Simulation summary

formula & space group & system & functional & result \\
\hline
Mg2Zn3Al & R-3m & Al_Zn[0] center, relative to the pure elements, supercell of 24 atoms & r²SCAN & formation energy 0.28 eV \\
Hf2TaSe6 & C2/m & ultrathin sheet, 1L nanosheet & r2SCAN+SOC & theoretical band gap 0.00 eV \\